Simulation summary

* ruthenium (space group P6_3/mmc, no. 194), hop of a single Sn impurity into an adjacent Ru vacancy, 2.64 Å hop along (0.33, 0.67, 0.5) in fractional coordinates: r²SCAN + a wind-force scattering model (remark: this method missed its lab check; its sign is often wrong in transition metals) electromigration wind-force coefficient K, Z*_wind × ρ, with j parallel to the jump vector (negative = force in the direction of electron flow) 92 micro-ohm cm, product of resistivity and wind effective charge number, K, current along the c axis (negative if the atom is pushed with the electrons) 105 micro-ohm cm, electron-wind coefficient K, wind effective charge times resistivity, for current perpendicular to c (negative for a force along the electron flow) 66 micro-ohm cm
* molybdenum (space group Im-3m, no. 229), hop of a single Nb impurity into an adjacent Mo vacancy, 2.73 Å hop along (0.5, 0.5, 0.5) in fractional coordinates: LAK + a wind-force scattering model (remark: the same calculation in r2SCAN missed its lab check; its sign is often wrong in transition metals) electromigration wind-force coefficient K, Z*_wind × ρ, with j parallel to the jump vector (negative = force in the direction of electron flow) 76 micro-ohm cm
* Au (space group Fm-3m), jump of one solute Ta atom into a neighboring Au vacancy, 2.92 Å jump with fractional vector 0, 0.5, 0.5: RPBE + a wind-force scattering model (remark: the same calculation in r2SCAN missed its lab check; may depend on the cell's size) electromigration wind-force coefficient K, Z*_wind × ρ, with j parallel to the jump vector (negative = force in the direction of electron flow) -734 micro-ohm cm
* tungsten (space group Im-3m, no. 229), migration of a lattice W atom into a neighboring V_W site, 2.74 Å hop along (0.5, 0.5, 0.5) in fractional coordinates: RPBE + a wind-force scattering model (remark: the same calculation in r2SCAN missed its lab check; the calculated sign isn't robust; its sign is often wrong in transition metals) electromigration wind-force coefficient K, Z*_wind × ρ, with j parallel to the jump vector (negative = force in the direction of electron flow) 47 micro-ohm cm
* iridium (space group Fm-3m, no. 225), hop of a single W impurity into an adjacent Ir vacancy, 2.72 Å hop along (0, 0.5, 0.5) in fractional coordinates: PBEsol + a wind-force scattering model (remark: the same calculation in r2SCAN missed its lab check; its sign is often wrong in transition metals) electromigration wind-force coefficient K, Z*_wind × ρ, with j parallel to the jump vector (negative = force in the direction of electron flow) 163 micro-ohm cm
* tantalum (space group Im-3m, no. 229), hop of a single Al impurity into an adjacent Ta vacancy, 2.86 Å hop along (0.5, 0.5, 0.5) in fractional coordinates: PBEsol + a wind-force scattering model (remark: the same calculation in r2SCAN missed its lab check; its sign is often wrong in transition metals) electromigration wind-force coefficient K, Z*_wind × ρ, with j parallel to the jump vector (negative = force in the direction of electron flow) 76 micro-ohm cm
* copper (space group Fm-3m, no. 225), hop of a single Ta impurity into an adjacent Cu vacancy, 2.53 Å hop along (0, 0.5, 0.5) in fractional coordinates: RPBE + a wind-force scattering model (remark: the same calculation in r2SCAN missed its lab check; may depend on the cell's size) electromigration wind-force coefficient K, Z*_wind × ρ, with j parallel to the jump vector (negative = force in the direction of electron flow) -618 micro-ohm cm
* Ru2Si (space group Pnma, no. 62), migration of a lattice Ru atom into a neighboring V_Ru site, 2.75 Å hop, Δr = (-0.35, 0, 0.28) in fractional coordinates, Ru 4c site (NN Si, 2.45 Å) → Ru 4c site (NN Si, 2.44 Å): r²SCAN + a wind-force scattering model (remark: this method missed its lab check; may depend on the cell's size; its sign is often wrong in transition metals) electromigration wind-force coefficient K, Z*_wind × ρ, with j parallel to the jump vector (negative = force in the direction of electron flow) -75 micro-ohm cm, K (= Z_wind·ρ, j ∥ a, negative along the electron flow) -93 micro-ohm cm, product of resistivity and wind effective charge number, K, current along the c axis (negative if the atom is pushed with the electrons) -61 micro-ohm cm
* silver (space group Fm-3m, no. 225), hop of a single Ru impurity into an adjacent Ag vacancy, 2.9 Å hop along (0, 0.5, 0.5) in fractional coordinates: RPBE + a wind-force scattering model (remark: the same calculation in r2SCAN missed its lab check; the functionals differ widely; not relaxed in its magnetic state) electromigration wind-force coefficient K, Z*_wind × ρ, with j parallel to the jump vector (negative = force in the direction of electron flow) -696 micro-ohm cm
* Al6Re (space group Cmcm), jump of one host Al atom into a neighboring Al vacancy, 2.74 Å jump with fractional vector -0.36, 0, 0, from the 8g Al site to an equivalent one: LAK + a wind-force scattering model (remark: the same calculation in r2SCAN missed its lab check; its sign is often wrong in transition metals) electromigration wind-force coefficient K, Z*_wind × ρ, with j parallel to the jump vector (negative = force in the direction of electron flow) 134 micro-ohm cm
* titanium disilicide (space group Fddd, no. 70), migration of a lattice Ti atom into a neighboring V_Ti site, 3.19 Å hop along (0.25, 0.25, -0.25) in crystal coordinates, cell axes labeled in order of increasing length: PBEsol + a wind-force scattering model (remark: the same calculation in r2SCAN missed its lab check; its sign is often wrong in transition metals) electromigration wind-force coefficient K, Z*_wind × ρ, with j parallel to the jump vector (negative = force in the direction of electron flow) -391 micro-ohm cm
* rhodium (space group Fm-3m, no. 225), hop of a single Cr impurity into an adjacent Rh vacancy, 2.69 Å hop along (0, 0.5, 0.5) in fractional coordinates: RPBE + a wind-force scattering model (remark: the same calculation in r2SCAN missed its lab check; the calculated sign isn't robust; its sign is often wrong in transition metals) electromigration wind-force coefficient K, Z*_wind × ρ, with j parallel to the jump vector (negative = force in the direction of electron flow) 20 micro-ohm cm
* Mo3Si (space group Pm-3n), jump of one host Mo atom into a neighboring Mo vacancy, 2.99 Å jump with fractional vector 0.5, 0.25, -0.25: r²SCAN + a wind-force scattering model (remark: this method missed its lab check; its sign is often wrong in transition metals) electromigration wind-force coefficient K, Z*_wind × ρ, with j parallel to the jump vector (negative = force in the direction of electron flow) -78 micro-ohm cm
* zirconium trialuminide (space group I4/mmm, no. 139), migration of a lattice Al atom into a neighboring V_Al site, initial site Al 4c, final site Al 4e, hop distance 2.95 Å, jump vector [0, -0.5, -0.13] in crystal coordinates, Strukturbericht D0_23: LAK + a wind-force scattering model (remark: the same calculation in r2SCAN missed its lab check; the scattering model may not suit this case; its sign is often wrong in transition metals) electromigration wind-force coefficient K, Z*_wind × ρ, with j parallel to the jump vector (negative = force in the direction of electron flow) -85 micro-ohm cm
* scandium monosilicide (space group Cmcm, no. 63), migration of a lattice Sc atom into a neighboring V_Sc site, 3.31 Å hop along (0, 0.28, -0.5) in fractional coordinates: LAK + a wind-force scattering model (remark: the same calculation in r2SCAN missed its lab check; its sign is often wrong in transition metals) electromigration wind-force coefficient K, Z*_wind × ρ, with j parallel to the jump vector (negative = force in the direction of electron flow) -119 micro-ohm cm
* TiSi (space group Pnma), jump of one host Ti atom into a neighboring Ti vacancy, 3.23 Å jump with fractional vector 0.15, 0.5, 0.5: LAK + a wind-force scattering model (remark: the same calculation in r2SCAN missed its lab check; may be far off, as the crystal has few carriers; its sign is often wrong in transition metals) electromigration wind-force coefficient K, Z*_wind × ρ, with j parallel to the jump vector (negative = force in the direction of electron flow) -138 micro-ohm cm
* Pt2Al3 (space group P-3m1, no. 164), migration of a lattice Pt atom into a neighboring V_Pt site, 4.21 Å hop along (1, 1, 0) in fractional coordinates: PBEsol + a wind-force scattering model (remark: the same calculation in r2SCAN missed its lab check; its sign is often wrong in transition metals; the jump passes through an intermediate minimum) electromigration wind-force coefficient K, Z*_wind × ρ, with j parallel to the jump vector (negative = force in the direction of electron flow) -469 micro-ohm cm
* AuAl (space group P2_1/m, no. 11), migration of a lattice Al atom into a neighboring V_Al site, Al(2e, NN Au at 2.61 Å) → equivalent site, 3.43 Å hop, fractional displacement (0, -1, 0), cell angle β = 92°: RPBE + a wind-force scattering model (remark: the same calculation in r2SCAN missed its lab check; the jump passes through an intermediate minimum) electromigration wind-force coefficient K, Z*_wind × ρ, with j parallel to the jump vector (negative = force in the direction of electron flow) -93 micro-ohm cm
* Pd2Al3 (space group P-3m1, no. 164), migration of a lattice Al atom into a neighboring V_Al site, 3.05 Å hop of Al from Wyckoff position 1a to Wyckoff position 2d, jump vector (0.33, 0.67, -0.35) in fractional coordinates: RPBE + a wind-force scattering model (remark: the same calculation in r2SCAN missed its lab check; its sign is often wrong in transition metals) electromigration wind-force coefficient K, Z*_wind × ρ, with j parallel to the jump vector (negative = force in the direction of electron flow) -91 micro-ohm cm
* W5Si3 (space group I4/mcm), jump of one host W atom into a neighboring W vacancy, 2.87 Å jump with fractional vector 0.15, 0, -0.5, from the 16k W site to an equivalent one: r²SCAN + a wind-force scattering model (remark: this method missed its lab check; its sign is often wrong in transition metals) electromigration wind-force coefficient K, Z*_wind × ρ, with j parallel to the jump vector (negative = force in the direction of electron flow) -250 micro-ohm cm, product of resistivity and wind effective charge number, K, current along the c axis (negative if the atom is pushed with the electrons) -333 micro-ohm cm, electron-wind coefficient K, wind effective charge times resistivity, for current perpendicular to c (negative for a force along the electron flow) -8 micro-ohm cm